DFT results

At the r²SCAN level, AsKNa₂O₄ in I4̄2m shows a lattice constant a of 5.728 Å, a lattice constant c of 7.247 Å, a density of 3.128 g/cm³, a mean distance to the nearest neighbour of 1.984 Å and a shortest distance between two atoms of 1.698 Å.